We ran one-shot HSE06 on r²SCAN+rVV10 orbitals and geometries on a freestanding (011)-oriented HfO2 thin film 6 cation layers thick, cut from the ferroelectric orthorhombic Pca2_1 phase (polar c axis, F⁻ adsorption on the positive face and F-for-O substitution on the negative face, 1 of each per 37 Å² surface cell) (remark: not checked against measurements) and found that its surface energy γ (mean of both faces, relative to the crystal and free HF and H2O at 0 K) is 0.9 J/m^2, its excess energy over the bulk monoclinic (P21/c) polymorph and free HF and H2O molecules at 0 K is 425.5 meV per cation, its parent-crystal ΔE vs. bulk monoclinic (P21/c) is 71.9 meV per cation, its energy change ΔE on adding charges to the faces of the bare film by uptake of HF and loss of H2O (per pair, negative when favoured) is -4.112 eV and its ΔIP vs. bare film (bulk VBM reference, mean of both surfaces) is 1.03 eV.